Calculated properties

We ran OFR2 on lanthanum on the strontium site (14-fold site) in Ba2Sr3InGa5 (space group P-6m2, no. 187) (substituted fraction x = 1/12) (remark: doubtful: it includes the strain energy of another functional's geometry) and found that its substitution energy is -0.37 eV.
When cadmium on the indium site in AgInTe2 (silver indium telluride) (space group Pna21, no. 33) (substituted fraction x = 1/8) is calculated with r²SCAN, the substitution energy is 0.54 eV.
When tungsten on the scandium site in Sc2NbSi2 (space group P4/mbm, no. 127) (substituted fraction x = 1/12) is calculated with r²SCAN+SOC (remark: doubtful: it includes the strain energy of another functional's geometry), the substitution energy is 1.06 eV.
We ran r²SCAN+SOC on tantalum on the hafnium site (6-fold site) in Ti2Ni-type Hf2Rh (substituted fraction x = 1/16) (remark: doubtful: it includes the strain energy of another functional's geometry) and found that its substitution energy is 0.57 eV.
We ran r²SCAN on cadmium on the niobium site in L12 NbRu3 (space group Pm-3m, no. 221) (substituted fraction x = 1/8) (remark: doubtful) and found that its substitution energy is 2.95 eV.
We ran r²SCAN on Si substituting for Al (site 2 of 3) in Al2S3 (space group R-3) (1 in 16) and found that its substitution energy is 3.02 eV.
We ran r²SCAN+D3(BJ)-ATM on rhenium on the tantalum site in Ba2LaTaO6 (space group R-3, no. 148) (substituted fraction x = 1/4) and found that its substitution energy is 5.65 eV.
When indium on the sodium site (6-fold site) in Na2AuSn3 (space group P63/mmc, no. 194) (substituted fraction x = 1/8) is calculated with HSE06 (remark: doubtful: it includes the strain energy of another functional's geometry), the substitution energy is 1.05 eV.
When chromium on the silicon site (site 2 of 2) in y-yttrium disilicate (substituted fraction x = 1/8) is calculated with HSE06, the substitution energy is 3.61 eV.
We ran PBEsol on gold on the zinc site in Ag2ZnSiO4 (space group Pc, no. 7) (substituted fraction x = 1/4) and found that its substitution energy is 3.97 eV.
When cadmium on the aluminum site (site 3 of 3) in In2Ga2Al3As7 (space group Cm, no. 8) (substituted fraction x = 1/9) is calculated with SevenNet-l3i5 (machine-learned potential), the substitution energy is 0.71 eV.
We ran r²SCAN+D3(BJ) on selenium on the sulfur site (site 3 of 4) in PtSTe (space group Pm, no. 6) (substituted fraction x = 1/16) and found that its substitution energy is 0.03 eV.
We ran PET-OMAD-S (machine-learned potential) on magnesium on the indium site (site 2 of 4) in In4AlAsSb4 (space group P1, no. 1) (substituted fraction x = 1/12) and found that its substitution energy is 0.03 eV.
When lead on the silicon site (site 3 of 3) in Y2Ir3GaSi4 (space group C222, no. 21) (substituted fraction x = 1/12) is calculated with r²SCAN+rVV10 (remark: doubtful: it includes the strain energy of another functional's geometry), the substitution energy is 1.59 eV.
We ran HSE06 on hafnium on the niobium site in NbFe4Rh (space group F-43m, no. 216) (substituted fraction x = 1/4) (remark: doubtful) and found that its substitution energy is -0.96 eV.
We ran PET-OMat-S (machine-learned potential) on germanium on the indium site in Ti5In2N3 (space group R-3m, no. 166) (substituted fraction x = 1/8) and found that its substitution energy is -0.30 eV.
We ran PBEsol on gold on the cadmium site (next to 4 Se) in Cd3Zn2Se2Te3 (space group Cm, no. 8) (substituted fraction x = 1/9) and found that its substitution energy is 1.85 eV.
When zinc on the titanium site in AlB2-type titanium diboride (substituted fraction x = 1/8) is calculated with HSE06 (remark: doubtful: it includes the strain energy of another functional's geometry), the substitution energy is 5.41 eV.
We ran r²SCAN on Mn substituting for Mo (next to 2 Cu, 8 Mo and 4 Ru) in Mo2RuCu (space group P4mm) (1 in 16) (remark: doubtful: it includes the strain energy of another functional's geometry) and found that its substitution energy is 0.19 eV.
We ran r²SCAN on bromine on the oxygen site (site 2 of 3) in Ruddlesden–Popper Sr3V2O7 (substituted fraction x = 1/28) (remark: doubtful: the cells may be in different spin or electronic states, so their differences needn't come from the stated change) and found that its substitution energy is 2.34 eV.
We ran r²SCAN+D3(BJ) on titanium on the bismuth site (site 2 of 2) in monoclinic barium bismuthate (space group C2/m, no. 12) (substituted fraction x = 1/6) and found that its substitution energy is -6.24 eV.
When hafnium on the titanium site in Pb2TiNbO6 (space group P4/mmm, no. 123) (substituted fraction x = 1/4) is calculated with PET-OMat-S (machine-learned potential), the substitution energy is -1.07 eV.
When Sc substituting for Lu in LuVO4 (space group C2/c) (1 in 4) is calculated with PBEsol (remark: doubtful: it relaxed to a cell whose proportions differ from the given one's by over 8%), the substitution energy is 0.65 eV.
When bromine on the tellurium site in Ag2ZnGeTe4 (space group I-42m, no. 121) (substituted fraction x = 1/16) is calculated with r²SCAN, the substitution energy is -0.33 eV.
We ran PET-OMat-S (machine-learned potential) on manganese on the ruthenium site (7-fold site) in Ru3Co4Ge2Si2 (space group P3m1, no. 156) (substituted fraction x = 1/9) and found that its substitution energy is -0.06 eV.
When Ca substituting for La (7-fold site) in La3BiO7 (space group Cmcm) (1 in 12) is calculated with HSE06, the substitution energy is 3.94 eV.
We ran HSE06 on tin on the scandium site (site 2 of 2) in Sc2S3 (scandium(III) sulfide) (space group Fddd, no. 70) (substituted fraction x = 1/16) and found that its substitution energy is 5.20 eV.
We ran PET-OMat-S (machine-learned potential) on Mn substituting for W in WAs2 (space group C2/m) (1 in 12) and found that its substitution energy is 0.05 eV.
We ran PET-MAD-S 1.6 (machine-learned potential) on zirconium on the calcium site in Ca2Mg3Ir (space group P63/mmc, no. 194) (substituted fraction x = 1/12) and found that its substitution energy is 0.40 eV.
We ran r²SCAN+D3(BJ) on rhodium on the gallium site in Ga2S2Te (space group I41md, no. 109) (substituted fraction x = 1/16) (remark: doubtful: it includes the strain energy of another functional's geometry) and found that its substitution energy is 2.40 eV.
When cobalt on the nickel site (next to 3 Ge and 3 Si) in Pt4Ni4Ge5Si3 (space group Cm, no. 8) (substituted fraction x = 1/8) is calculated with PBEsol, the substitution energy is -0.13 eV.
We ran PBEsol on Al substituting for In in wolframite-type InVO4 (space group P2/c) (1 in 4) and found that its substitution energy is -2.94 eV.